DFT results

Hf2 S2 Se4 Sn1 (space group P3m1), -3% biaxial strain parallel to (0001) by optB88-vdW (remark: doubtful: the gap is so narrow that the bands may be crossed or inverted) => calculated minimum direct energy gap 1.148 eV